Simulation summary

[r2SCAN ΔSCF] amorphous 2:1:3 indium-gallium-zinc oxide, Ga atom (neighbours O at 1.84, 1.87 and 1.88 Å; H at 1.55 Å; nearest metal Zn at 3.04 Å; 1.55 Å from the defect) at interstitial H (charge -1; as H on metal; nearest metals Ga at 1.6 Å, Zn at 1.9 Å, Zn at 3.1 Å, In at 3.2 Å and In at 3.3 Å) (remark: not checked against measurements; a learned potential made the glass; usually not the lowest form at this charge; includes a lasting rearrangement of the glass; without the cell's charged background, about 0.2 eV higher per unit of positive charge): XPS chemical shift ΔEb of the Ga 2p level relative to its mean in the defect-free film = -0.21 eV